{"formula": "rhombohedral InZn16Zr2", "sg": "#160", "xc": "DFT-r2SCAN", "K_0 [GPa]": 106}
{"formula": "KTbMgBr6", "sg": "P-31c", "xc": "r2SCAN+rVV10", "energy separation ΔE to the next valence band [eV]": 0.00}
{"formula": "TlIn2GaF6", "sg": "R-3", "xc": "DFT-r2SCAN", "computed band gap E_g [eV]": 2.93}
{"formula": "NbRhCuGa", "sg": "F-43m", "xc": "DFT-r2SCAN", "average volume of niobium atoms by Bader partitioning [Å³]": 13.4, "average volume of rhodium atoms by Bader partitioning [Å³]": 18.3, "average volume of copper atoms by Bader partitioning [Å³]": 12.6, "average volume of gallium atoms by Bader partitioning [Å³]": 13.4}